Computed values

At the DFT (r2SCAN) level, In7Te10 (R32) shows a r2SCAN-BTE κ_l ∥ a at 300 K of 0.59 W/mK, a κ_ph(300 K) parallel to b from the Peierls–Boltzmann equation at the r²SCAN level of 0.59 W/mK, a κ_L,c(300 K) from DFT (r2SCAN) + phonon BTE of 0.89 W/mK, a phonon mean free path at 50% cumulative lattice thermal conductivity at 300 K (BTE, r2SCAN) of 70.0 nm, a mean κ_lat at 300 K with no phonon–isotope scattering (r2SCAN phonon BTE) of 0.69 W/mK and a four-phonon scattering fraction for heat-carrying modes at 300 K from the Boltzmann transport equation with r2SCAN of 22.0 %.

Experiment gives ZrW2O8 (P213) a thermal conductivity of 0.8 W/(m K) (298 K). At the r2SCAN+rVV10 level, zirconium tungstate (C2/m) shows a r2SCAN-BTE κ_l ∥ a at 300 K of 4.08 W/mK, a κ_ph(300 K) parallel to b from the Peierls–Boltzmann equation at the r²SCAN level of 4.23 W/mK, a κ_L,c(300 K) from DFT (r2SCAN) + phonon BTE of 2.03 W/mK, a phonon mean free path at 50% cumulative lattice thermal conductivity at 300 K (BTE, r2SCAN) of 16.5 nm, a mean κ_lat at 300 K with no phonon–isotope scattering (r2SCAN phonon BTE) of 3.49 W/mK and a four-phonon scattering fraction for heat-carrying modes at 300 K from the Boltzmann transport equation with r2SCAN of 13.7 %.

According to r2SCAN+rVV10, MgBeSn2P4 (I-4) has a r2SCAN-BTE κ_l ∥ a at 300 K of 20.64 W/mK, a κ_ph(300 K) parallel to b from the Peierls–Boltzmann equation at the r²SCAN level of 20.64 W/mK, a κ_L,c(300 K) from DFT (r2SCAN) + phonon BTE of 19.65 W/mK, a phonon mean free path at 50% cumulative lattice thermal conductivity at 300 K (BTE, r2SCAN) of 271.8 nm, a mean κ_lat at 300 K with no phonon–isotope scattering (r2SCAN phonon BTE) of 22.03 W/mK and a four-phonon scattering fraction for heat-carrying modes at 300 K from the Boltzmann transport equation with r2SCAN of 6.0 %.

According to DFT (r2SCAN), Na2ZnGeO4 (Pc) has a r2SCAN-BTE κ_l ∥ a at 300 K of 6.38 W/mK, a κ_ph(300 K) parallel to b from the Peierls–Boltzmann equation at the r²SCAN level of 5.14 W/mK, a κ_L,c(300 K) from DFT (r2SCAN) + phonon BTE of 7.21 W/mK, a phonon mean free path at 50% cumulative lattice thermal conductivity at 300 K (BTE, r2SCAN) of 59.3 nm, a mean κ_lat at 300 K with no phonon–isotope scattering (r2SCAN phonon BTE) of 6.43 W/mK and a four-phonon scattering fraction for heat-carrying modes at 300 K from the Boltzmann transport equation with r2SCAN of 10.1 %.

According to DFT (r2SCAN), chalcopyrite BeSiAs2 has a r2SCAN-BTE κ_l ∥ a at 300 K of 122.75 W/mK, a κ_ph(300 K) parallel to b from the Peierls–Boltzmann equation at the r²SCAN level of 122.75 W/mK, a κ_L,c(300 K) from DFT (r2SCAN) + phonon BTE of 124.28 W/mK, a phonon mean free path at 50% cumulative lattice thermal conductivity at 300 K (BTE, r2SCAN) of 383.8 nm, a mean κ_lat at 300 K with no phonon–isotope scattering (r2SCAN phonon BTE) of 124.45 W/mK and a r2SCAN four-phonon scattering fraction for heat-carrying modes at 300 K of 14.12 %.

According to DFT (r2SCAN), zircon-type ScVO4 (I41/amd) has a r2SCAN-BTE κ_l ∥ a at 300 K of 3.96 W/mK, a κ_ph(300 K) parallel to b from the Peierls–Boltzmann equation at the r²SCAN level of 3.96 W/mK, a κ_L,c(300 K) from DFT (r2SCAN) + phonon BTE of 3.79 W/mK, a phonon mean free path at 50% cumulative lattice thermal conductivity at 300 K (BTE, r2SCAN) of 3.3 nm, a mean κ_lat at 300 K with no phonon–isotope scattering (r2SCAN phonon BTE) of 3.90 W/mK and a four-phonon scattering fraction for heat-carrying modes at 300 K from the Boltzmann transport equation with r2SCAN of 14.6 %.

According to DFT (r2SCAN), CdGaON (Pca21) has a r2SCAN-BTE κ_l ∥ a at 300 K of 12.99 W/mK, a κ_ph(300 K) parallel to b from the Peierls–Boltzmann equation at the r²SCAN level of 12.17 W/mK, a κ_L,c(300 K) from DFT (r2SCAN) + phonon BTE of 16.84 W/mK, a phonon mean free path at 50% cumulative lattice thermal conductivity at 300 K (BTE, r2SCAN) of 124.3 nm, a mean κ_lat at 300 K with no phonon–isotope scattering (r2SCAN phonon BTE) of 14.61 W/mK and a four-phonon scattering fraction for heat-carrying modes at 300 K from the Boltzmann transport equation with r2SCAN of 7.3 %.

According to r2SCAN+rVV10, Al2BiAs (I-42d) has a r2SCAN-BTE κ_l ∥ a at 300 K of 20.43 W/mK, a κ_ph(300 K) parallel to b from the Peierls–Boltzmann equation at the r²SCAN level of 20.43 W/mK, a κ_L,c(300 K) from DFT (r2SCAN) + phonon BTE of 17.21 W/mK, a phonon mean free path at 50% cumulative lattice thermal conductivity at 300 K (BTE, r2SCAN) of 354.4 nm, a mean κ_lat at 300 K with no phonon–isotope scattering (r2SCAN phonon BTE) of 19.36 W/mK and a four-phonon scattering fraction for heat-carrying modes at 300 K from the Boltzmann transport equation with r2SCAN of 10.4 %.

At the r2SCAN+rVV10 level, KLiTe (P4/nmm) shows a r2SCAN-BTE κ_l ∥ a at 300 K of 3.39 W/mK, a κ_ph(300 K) parallel to b from the Peierls–Boltzmann equation at the r²SCAN level of 3.39 W/mK, a κ_L,c(300 K) from DFT (r2SCAN) + phonon BTE of 1.73 W/mK, a phonon mean free path at 50% cumulative lattice thermal conductivity at 300 K (BTE, r2SCAN) of 20.0 nm, a mean κ_lat at 300 K with no phonon–isotope scattering (r2SCAN phonon BTE) of 2.96 W/mK and a four-phonon scattering fraction for heat-carrying modes at 300 K from the Boltzmann transport equation with r2SCAN of 17.0 %.

According to r2SCAN+rVV10, MgCd4S5 (I-4) has a r2SCAN-BTE κ_l ∥ a at 300 K of 7.32 W/mK, a κ_ph(300 K) parallel to b from the Peierls–Boltzmann equation at the r²SCAN level of 7.32 W/mK, a κ_L,c(300 K) from DFT (r2SCAN) + phonon BTE of 5.81 W/mK, a phonon mean free path at 50% cumulative lattice thermal conductivity at 300 K (BTE, r2SCAN) of 188.5 nm, a mean κ_lat at 300 K with no phonon–isotope scattering (r2SCAN phonon BTE) of 6.95 W/mK and a four-phonon scattering fraction for heat-carrying modes at 300 K from the Boltzmann transport equation with r2SCAN of 21.7 %.

According to r2SCAN+rVV10, CaCd2S3 (Imm2) has a r2SCAN-BTE κ_l ∥ a at 300 K of 5.78 W/mK, a κ_ph(300 K) parallel to b from the Peierls–Boltzmann equation at the r²SCAN level of 3.32 W/mK, a κ_L,c(300 K) from DFT (r2SCAN) + phonon BTE of 3.02 W/mK, a phonon mean free path at 50% cumulative lattice thermal conductivity at 300 K (BTE, r2SCAN) of 24.3 nm, a mean κ_lat at 300 K with no phonon–isotope scattering (r2SCAN phonon BTE) of 4.10 W/mK and a four-phonon scattering fraction for heat-carrying modes at 300 K from the Boltzmann transport equation with r2SCAN of 20.9 %.

At the DFT (r2SCAN) level, BaSrCoN2 (C2/m) (remark: without scattering by spins) shows a r2SCAN-BTE κ_l ∥ a at 300 K of 2.19 W/mK, a κ_ph(300 K) parallel to b from the Peierls–Boltzmann equation at the r²SCAN level of 2.23 W/mK, a κ_L,c(300 K) from DFT (r2SCAN) + phonon BTE of 1.97 W/mK, a mean κ_lat at 300 K with no phonon–isotope scattering (r2SCAN phonon BTE) of 2.28 W/mK and a lattice contribution to the thermal conductivity at 300 K, maximized over direction (Boltzmann equation, r2SCAN functional) of 2.70 W/mK.

At the r2SCAN+rVV10 level, KSn3As3 (Pnma) shows a r2SCAN-BTE κ_l ∥ a at 300 K of 0.79 W/mK, a κ_ph(300 K) parallel to b from the Peierls–Boltzmann equation at the r²SCAN level of 3.29 W/mK, a κ_L,c(300 K) from DFT (r2SCAN) + phonon BTE of 0.33 W/mK, a phonon mean free path at 50% cumulative lattice thermal conductivity at 300 K (BTE, r2SCAN) of 16.3 nm, a mean κ_lat at 300 K with no phonon–isotope scattering (r2SCAN phonon BTE) of 1.50 W/mK and a four-phonon scattering fraction for heat-carrying modes at 300 K from the Boltzmann transport equation with r2SCAN of 11.0 %.

According to DFT (r2SCAN), ZrGe2O6 (P-31m) has a r2SCAN-BTE κ_l ∥ a at 300 K of 17.74 W/mK, a κ_ph(300 K) parallel to b from the Peierls–Boltzmann equation at the r²SCAN level of 17.74 W/mK, a κ_L,c(300 K) from DFT (r2SCAN) + phonon BTE of 15.90 W/mK, a phonon mean free path at 50% cumulative lattice thermal conductivity at 300 K (BTE, r2SCAN) of 53.9 nm, a mean κ_lat at 300 K with no phonon–isotope scattering (r2SCAN phonon BTE) of 17.55 W/mK and a four-phonon scattering fraction for heat-carrying modes at 300 K from the Boltzmann transport equation with r2SCAN of 2.0 %.

At the r2SCAN+rVV10 level, Sr2TeCl2 (P-3m1) shows a r2SCAN-BTE κ_l ∥ a at 300 K of 2.77 W/mK, a κ_ph(300 K) parallel to b from the Peierls–Boltzmann equation at the r²SCAN level of 2.77 W/mK, a κ_L,c(300 K) from DFT (r2SCAN) + phonon BTE of 3.12 W/mK, a phonon mean free path at 50% cumulative lattice thermal conductivity at 300 K (BTE, r2SCAN) of 15.5 nm, a mean κ_lat at 300 K with no phonon–isotope scattering (r2SCAN phonon BTE) of 2.92 W/mK and a four-phonon scattering fraction for heat-carrying modes at 300 K from the Boltzmann transport equation with r2SCAN of 9.6 %.

According to r2SCAN+rVV10, CuGePS (R3m) (remark: without scattering by electrons) has a r2SCAN-BTE κ_l ∥ a at 300 K of 21.34 W/mK, a κ_ph(300 K) parallel to b from the Peierls–Boltzmann equation at the r²SCAN level of 21.34 W/mK, a κ_L,c(300 K) from DFT (r2SCAN) + phonon BTE of 18.54 W/mK, a mean κ_lat at 300 K with no phonon–isotope scattering (r2SCAN phonon BTE) of 21.23 W/mK and a lattice contribution to the thermal conductivity at 300 K, maximized over direction (Boltzmann equation, r2SCAN functional) of 21.34 W/mK.

According to DFT (r2SCAN), NaScSi2O6 (C2/c) has a r2SCAN-BTE κ_l ∥ a at 300 K of 3.92 W/mK, a κ_ph(300 K) parallel to b from the Peierls–Boltzmann equation at the r²SCAN level of 3.75 W/mK, a κ_L,c(300 K) from DFT (r2SCAN) + phonon BTE of 6.55 W/mK, a phonon mean free path at 50% cumulative lattice thermal conductivity at 300 K (BTE, r2SCAN) of 10.2 nm, a mean κ_lat at 300 K with no phonon–isotope scattering (r2SCAN phonon BTE) of 4.75 W/mK and a four-phonon scattering fraction for heat-carrying modes at 300 K from the Boltzmann transport equation with r2SCAN of 13.6 %.

At the r2SCAN+rVV10 level, K4BeP2 (R-3m) shows a r2SCAN-BTE κ_l ∥ a at 300 K of 1.74 W/mK, a κ_ph(300 K) parallel to b from the Peierls–Boltzmann equation at the r²SCAN level of 1.74 W/mK, a κ_L,c(300 K) from DFT (r2SCAN) + phonon BTE of 1.51 W/mK, a phonon mean free path at 50% cumulative lattice thermal conductivity at 300 K (BTE, r2SCAN) of 14.7 nm, a mean κ_lat at 300 K with no phonon–isotope scattering (r2SCAN phonon BTE) of 1.67 W/mK and a four-phonon scattering fraction for heat-carrying modes at 300 K from the Boltzmann transport equation with r2SCAN of 11.9 %.

At the DFT (r2SCAN) level, La2ThSe5 (Pnma) shows a r2SCAN-BTE κ_l ∥ a at 300 K of 1.40 W/mK, a κ_ph(300 K) parallel to b from the Peierls–Boltzmann equation at the r²SCAN level of 1.74 W/mK, a κ_L,c(300 K) from DFT (r2SCAN) + phonon BTE of 1.61 W/mK, a phonon mean free path at 50% cumulative lattice thermal conductivity at 300 K (BTE, r2SCAN) of 23.3 nm, a mean κ_lat at 300 K with no phonon–isotope scattering (r2SCAN phonon BTE) of 1.60 W/mK and a four-phonon scattering fraction for heat-carrying modes at 300 K from the Boltzmann transport equation with r2SCAN of 4.9 %.

At the DFT (r2SCAN) level, β-strontium orthosilicate (P21/c) shows a r2SCAN-BTE κ_l ∥ a at 300 K of 1.61 W/mK, a κ_ph(300 K) parallel to b from the Peierls–Boltzmann equation at the r²SCAN level of 2.35 W/mK, a κ_L,c(300 K) from DFT (r2SCAN) + phonon BTE of 1.59 W/mK, a phonon mean free path at 50% cumulative lattice thermal conductivity at 300 K (BTE, r2SCAN) of 15.4 nm, a mean κ_lat at 300 K with no phonon–isotope scattering (r2SCAN phonon BTE) of 1.84 W/mK and a four-phonon scattering fraction for heat-carrying modes at 300 K from the Boltzmann transport equation with r2SCAN of 12.4 %.

According to DFT (r2SCAN), KAlSb4 (Pnma) has a r2SCAN-BTE κ_l ∥ a at 300 K of 0.66 W/mK, a κ_ph(300 K) parallel to b from the Peierls–Boltzmann equation at the r²SCAN level of 2.92 W/mK, a κ_L,c(300 K) from DFT (r2SCAN) + phonon BTE of 0.70 W/mK, a phonon mean free path at 50% cumulative lattice thermal conductivity at 300 K (BTE, r2SCAN) of 14.5 nm, a mean κ_lat at 300 K with no phonon–isotope scattering (r2SCAN phonon BTE) of 1.44 W/mK and a four-phonon scattering fraction for heat-carrying modes at 300 K from the Boltzmann transport equation with r2SCAN of 14.7 %.

According to DFT (r2SCAN), Sr6HfO8 (Fm-3m) has a r2SCAN-BTE κ_l ∥ a at 300 K of 4.83 W/mK, a κ_ph(300 K) parallel to b from the Peierls–Boltzmann equation at the r²SCAN level of 4.83 W/mK, a κ_L,c(300 K) from DFT (r2SCAN) + phonon BTE of 4.83 W/mK, a phonon mean free path at 50% cumulative lattice thermal conductivity at 300 K (BTE, r2SCAN) of 44.1 nm, a mean κ_lat at 300 K with no phonon–isotope scattering (r2SCAN phonon BTE) of 4.85 W/mK and a four-phonon scattering fraction for heat-carrying modes at 300 K from the Boltzmann transport equation with r2SCAN of 4.7 %.

At the r2SCAN+rVV10 level, Rb2HgSnSe4 (I-42m) shows a r2SCAN-BTE κ_l ∥ a at 300 K of 0.57 W/mK, a κ_ph(300 K) parallel to b from the Peierls–Boltzmann equation at the r²SCAN level of 0.57 W/mK, a κ_L,c(300 K) from DFT (r2SCAN) + phonon BTE of 1.13 W/mK, a phonon mean free path at 50% cumulative lattice thermal conductivity at 300 K (BTE, r2SCAN) of 11.6 nm, a mean κ_lat at 300 K with no phonon–isotope scattering (r2SCAN phonon BTE) of 0.76 W/mK and a four-phonon scattering fraction for heat-carrying modes at 300 K from the Boltzmann transport equation with r2SCAN of 14.4 %.

According to DFT (r2SCAN), Sr6MgSn(BO3)6 (R-3) has a r2SCAN-BTE κ_l ∥ a at 300 K of 1.98 W/mK, a κ_ph(300 K) parallel to b from the Peierls–Boltzmann equation at the r²SCAN level of 1.98 W/mK, a κ_L,c(300 K) from DFT (r2SCAN) + phonon BTE of 2.65 W/mK, a phonon mean free path at 50% cumulative lattice thermal conductivity at 300 K (BTE, r2SCAN) of 23.2 nm, a mean κ_lat at 300 K with no phonon–isotope scattering (r2SCAN phonon BTE) of 2.22 W/mK and a four-phonon scattering fraction for heat-carrying modes at 300 K from the Boltzmann transport equation with r2SCAN of 6.5 %.